Calculated properties

When a Ga atom (bonded to 3 C, and to N of the surface) of intact adsorbed GaMe3 on clean (10-10)-oriented GaN surface (adsorbate coverage of 1.01 per nm²) is calculated with HSE06 ΔSCF on r²SCAN+rVV10 geometries (remark: its lab check passed, but had no case like this; at best metastable, as a reacted form is lower), the Ga 2p3/2 core-level shift with respect to the substrate line is -0.67 eV.
We ran PBEsol ΔSCF on r²SCAN+rVV10 geometries on a Ga atom (bonded to 3 C, and to O of the surface) of intact adsorbed Ga(iPr)3 on (101) face of alpha-cristobalite SiO2 carrying 4.9 hydroxyls per square nanometre as single silanols (adsorbate coverage of 0.61 per nm²) (remark: not checked against measurements) and found that its core-level Ga 2p3/2 binding-energy shift (relative to Ga bonded to 3 C in gaseous Ga(iPr)3) is -1.18 eV.
We ran PBEsol ΔSCF on r²SCAN+rVV10 geometries on a surface Ga atom (bonded to 5 O; 1.8 Å below the adsorbate-free surface's top heavy atom) beside reacted SiH2I2 (split into SiH2 (on O) and 2 × I (on Ga)) on pristine (010) facet of β-phase Ga2O3 (adsorbate coverage of 0.73 per nm²) (remark: its lab check passed, but had no case like this; the surface is metastable, as it has a lower form; other products may be lower) and found that its Ga 2p3/2 core-level shift with respect to the substrate line is 0.67 eV.
We ran RPBE ΔSCF on r²SCAN+rVV10 geometries on a Ga atom (in a molecule with no bond to the surface; bonded to 3 C) of intact adsorbed GaEt3 on Ru(0001)-(1×1)-H with H in all fcc hollows (adsorbate coverage of 0.99 per nm²) (remark: not checked against measurements; a charge-transfer final state, so the main line may lie higher) and found that its ΔBE Ga 2p3/2 + φ (ref. Ga bonded to 3 C in gaseous GaEt3, φ of the adsorbate-free surface) is -1.61 eV.
We ran PBEsol ΔSCF on r²SCAN+rVV10 geometries on a Ga atom (in a molecule with no bond to the surface; bonded to 3 C) of intact adsorbed GaEt3 on bare Rh(111) (coverage 1.01 per nm²) (remark: not checked against measurements; at best metastable, as a reacted form is lower; a charge-transfer final state, so the main line may lie higher) and found that its ΔBE Ga 2p3/2 + φ (ref. Ga bonded to 3 C in gaseous GaEt3, φ of the adsorbate-free surface) is -0.46 eV.
When a surface Ga atom (bonded to 3 As, and to O of the adsorbate; 0.5 Å below the adsorbate-free surface's top heavy atom; one of 2 alike) beside intact adsorbed Si(OEt)4 on clean (110)-oriented GaAs surface (adsorbate coverage of 0.74 per nm²) is calculated with r²SCAN ΔSCF on r²SCAN+rVV10 geometries (remark: its lab check passed, but had no case like this), the Ga 2p3/2 core-level shift with respect to the substrate line is 0.28 eV, the initial-state contribution to the Ga 2p3/2 core-level shift relative to the substrate peak is -0.03 eV and the final-state (screening) contribution to the Ga 2p3/2 binding energy shift from the substrate line is 0.31 eV.
When a Ga atom (in C2H5Ga; bonded to C, and to 3 Pd of the surface) of reacted GaEt3 (split into C2H5Ga (on Pd) and 2 × C2H5 (on Pd)) on bare Pd(111) slab (adsorbate coverage of 0.95 per nm²) is calculated with r²SCAN ΔSCF on r²SCAN+rVV10 geometries (remark: not checked against measurements; other products may be lower), the ΔBE Ga 2p3/2 + φ (ref. Ga bonded to 3 C in gaseous GaEt3, φ of the adsorbate-free surface) is -1.29 eV, the initial-state part of the Ga 2p3/2 shift (relative to Ga bonded to 3 C in gaseous GaEt3, after adding the adsorbate-free surface's work function) is 1.68 eV and the final-state (screening) part of the Ga 2p3/2 shift (relative to Ga bonded to 3 C in gaseous GaEt3, after adding the adsorbate-free surface's work function) is -2.97 eV.
When a surface Ga atom (bonded to 4 O, and to N of the adsorbate; 1.1 Å below the adsorbate-free surface's top heavy atom) beside the adsorbed product of the step O-Ga(NMe2)2* + H2O → O-Ga(NMe2)(OH)* + HNMe2 (earlier: Ga(NMe2)3 monomer binds at O-H and loses NMe2 as HNMe2) on a-InGaZnO4 (6.9 OH/nm²) (adsorbate coverage of 0.86 per nm²) is calculated with HSE06 ΔSCF on r²SCAN+rVV10 geometries (remark: its lab check passed, but had no case like this; one small patch, and a learned potential made the glass; the surface is metastable, as it has a lower form; the product may have lower forms), the Ga 2p3/2 core-level shift with respect to the substrate line is 0.30 eV.
We ran HSE06 ΔSCF on r²SCAN+rVV10 geometries on a surface Ga atom (bonded to 3 As, and to Cl of the adsorbate; 0.6 Å below the adsorbate-free surface's top heavy atom) beside intact adsorbed HfCl4 on bare In0.5Ga0.5As(110) (coverage 0.69 per nm²) (remark: its lab check passed, but had no case like this; the alloy is an ordered stand-in) and found that its Ga 2p3/2 core-level shift with respect to the substrate line is 0.06 eV.
We ran HSE06 ΔSCF on r²SCAN+rVV10 geometries on a Ga atom (in C2H6Ga; bonded to 2 C, and to 2 O of the surface) of the adsorbed product of the step O-H* + GaMe3 → O-GaMe2* + CH4 on hydroxylated monoclinic ZrO2(-111), with 4.5 bridging OH per nm² (coverage 0.75 per nm²) (remark: not checked against measurements; the product may have lower forms) and found that its Ga 2p3/2 BE shift vs. Ga with 3 C neighbors in gaseous Me3Ga is -1.84 eV.